With rMS-RPBEl, we obtain for orthorhombic Sr2BeAs2 (space group No. 36) a volume of 27.6 Å³/atom. Calculations on monoclinic KRhTe2 (space group No. 12) with r2SCAN yield a volume of 28.2 Å³/atom.